Computed values

Crystal & Space group & Case & Method & Share of polar phonons in the pure crystal's scattering of electrons at 600 K [%] & Rate at which polar phonons scatter electrons in the pure crystal at 600 K [per ps] & Seebeck coefficient with 10¹⁹ electrons per cm³ at 600 K by AMSET [μV/K] \\
\hline
pyrite-type ZnSe2 & #205 & temperature: 600, bands: hse06, carriers: electrons, doping: 19 & AMSET without the carriers' screening of phonons (r²SCAN's bands fitted to HSE06's, with spin-orbit coupling) & 88 & 153.4 & -447 \\